Q: What does r2SCAN+rVV10 give for a bilayer of PtSSe (S-Pt-Se from the bottom) in AbC AcB stacking (anion positions in capital letters, lowest atomic plane first)?
A: The d$_{int}$ (distance between the layers' facing atomic planes) is 2.966 angstrom, the interlayer shear mode of rigid layers is 16.8 cm⁻¹ and the rigid-layer LBM frequency is 26.8 cm⁻¹.